| Formula | Symmetry | Theory | Result |
|---|---|---|---|
| monoclinic K3SiTe3 | C2/m, #12 | r2SCAN | shear modulus 10 GPa; Young's modulus 24 GPa |
| hexagonal Sn6Mn6Hf | P6/mmm, #191 | r2SCAN | bulk modulus 66 GPa |